Simulation summary

hexagonal Zr<sub>3</sub>Mn<sub>3</sub>Ge<sub>2</sub>Si (10-10) surface [P-62m], 22.7-Å-thick slab by PBEsol -> density of states within about 0.2 eV of the Fermi level 0.917 states/eV per atom, spin polarisation near the Fermi level -20.47 %, largest spin moment on one atom 2.774 μB
orthorhombic Nb<sub>3</sub>B<sub>4</sub> (100) surface [Immm], 7.8-Å-thick slab by r2SCAN -> density of states within about 0.2 eV of the Fermi level 0.274 states/eV per atom
rhombohedral Ir<sub>2</sub>CoPt (11-20) surface [R3m], 4.0-Å-thick slab by PBEsol -> density of states within about 0.2 eV of the Fermi level 1.457 states/eV per atom, spin polarisation near the Fermi level -7.99 %, largest spin moment on one atom 1.954 μB
monoclinic ZrTiMo<sub>2</sub>C<sub>4</sub> (010) surface [C2/m], 7.7-Å-thick slab by v2-sregTM -> density of states within about 0.2 eV of the Fermi level 0.534 states/eV per atom
hexagonal LaRuZn (10-10) surface [P-62m], 18.0-Å-thick slab by HSE06 -> density of states within about 0.2 eV of the Fermi level 0.394 states/eV per atom
Co4NiAl5 [P4/mmm], (110) surface, 8.0 Å film by HSE06 -> density of states within about 0.2 eV of the Fermi level 0.289 states/eV per atom
tetragonal Pt<sub>5</sub>Au<sub>4</sub> [I4/mmm] by HSE06 -> density of states within about 0.2 eV of the Fermi level 0.430 states/eV per atom
Ba3Al2Ge2 [Immm], (100) surface, 10.8 Å film by PBEsol -> density of states within about 0.2 eV of the Fermi level 0.969 states/eV per atom
tetragonal CaIr<sub>2</sub>Zn<sub>4</sub> (101) surface [I4/mmm], 12.3-Å-thick slab by LDA -> density of states within about 0.2 eV of the Fermi level 0.538 states/eV per atom
VMo6 [R-3m] by MS-PBEl -> density of states within about 0.2 eV of the Fermi level 0.508 states/eV per atom
monoclinic CaNi<sub>2</sub>In<sub>2</sub> (010) surface [C2/m], 11.9-Å-thick slab by r²SCAN+rVV10 -> density of states within about 0.2 eV of the Fermi level 0.682 states/eV per atom
hexagonal Ag<sub>3</sub>CuIn<sub>3</sub> (10-10) surface [P6<sub>3</sub>/mmc], 14.4-Å-thick slab by HSEsol -> density of states within about 0.2 eV of the Fermi level 0.315 states/eV per atom
tetragonal TaRhCoZn (100) surface [I-4m2], 6.0-Å-thick slab by r2SCAN -> density of states within about 0.2 eV of the Fermi level 0.928 states/eV per atom
BaLaSi2 [Cmcm], (100) surface, 11.4 Å film by TASK -> density of states within about 0.2 eV of the Fermi level 0.555 states/eV per atom
Pd3Se [Cmcm], (100) surface, 7.7 Å film by HSE06 -> density of states within about 0.2 eV of the Fermi level 0.282 states/eV per atom
orthorhombic Co<sub>2</sub>N (100) surface [Pnnm], 6.3-Å-thick slab by WC (remark: doubtful: the average over energy may be far from the value at the Fermi level itself, and can even change the other way) -> density of states within about 0.2 eV of the Fermi level 1.190 states/eV per atom
ScSe [P-6m2], (11-20) surface, 12.6 Å film by HSE06 -> density of states within about 0.2 eV of the Fermi level 0.516 states/eV per atom
orthorhombic Pt<sub>2</sub>SnBi (100) surface [Pmmn], 8.4-Å-thick slab by MS-PBEl (remark: doubtful) -> density of states within about 0.2 eV of the Fermi level 0.559 states/eV per atom
rhombohedral SrMgZn<sub>2</sub> [R-3m] by HSE06 -> density of states within about 0.2 eV of the Fermi level 0.445 states/eV per atom, mean Fermi velocity 6.802 10⁵ m/s
tetragonal Ti<sub>2</sub>Pt<sub>2</sub>Pd (100) surface [P4/mbm], 14.6-Å-thick slab by HSE06 -> density of states within about 0.2 eV of the Fermi level 0.417 states/eV per atom
cubic Fe (001) surface [Fm-3m], 3.4-Å-thick slab by vdW-DF-C09 -> density of states within about 0.2 eV of the Fermi level 0.865 states/eV per atom, spin polarisation near the Fermi level -40.44 %
La5Ag3 [P4/mmm], (110) surface, 13.3 Å film by HSEsol -> density of states within about 0.2 eV of the Fermi level 0.839 states/eV per atom
hexagonal Au<sub>2</sub>Bi<sub>3</sub> [P6<sub>3</sub>/mmc] by r²SCAN+SOC (remark: doubtful) -> density of states within about 0.2 eV of the Fermi level 0.437 states/eV per atom
tetragonal Ti<sub>2</sub>NbGe<sub>2</sub> (100) surface [P4/mbm], 13.6-Å-thick slab by PBEsol -> density of states within about 0.2 eV of the Fermi level 0.790 states/eV per atom